DFT-PBEsol run on Ag₂RhCu (P4mm, tetragonal) finished: bulk modulus B_0 = 158 GPa
DFT-PBEsol run on Cu₂ZnSnSe₃Te (Cm, monoclinic) finished: bulk modulus B_0 = 63 GPa
MACE-MPA-0 (machine-learned potential) run on Sc4TiN4 (I4/m) finished: bulk modulus B_0 = 155 GPa
DFT-PBEsol run on HfVW2 (Cmmm) finished: bulk modulus B_0 = 220 GPa